| formula | space group | system | functional | remark | result |
|---|---|---|---|---|---|
| half-Heusler ScNiSb | F-43m | C on Sb's site, in the growth that favours it most | r2SCAN with HSE06 band edges | - | formation energy for EF in the middle of the band gap 3.76 eV |
| magnesium peroxide (MgO2) | Pa-3 | Mg vacancy (V_Mg), Δμ from equilibrium with the host's decomposition products | r2SCAN with HSE06 band edges | further charges may be stable | formation energy for EF in the middle of the band gap 0.94 eV |
| Rb2SnTe5 | I4/mcm | (101) surface, ending in half a plane of RbTe over Te, from the bulk band edges | r2SCAN+rVV10 | - | ionisation energy 4.39 eV |
| CaSiN2 | Pbca | interstitial Si | r2SCAN with HSE06 band edges | - | (+4/+2) defect level above the top of the valence band 1.80 eV; (+4/+2) defect level below the bottom of the conduction band 2.94 eV; (+2/0) defect level above the top of the valence band 2.46 eV; (+2/0) defect level below the bottom of the conduction band 2.29 eV; (0/-1) defect level above the top of the valence band 2.62 eV; (0/-1) defect level below the bottom of the conduction band 2.12 eV |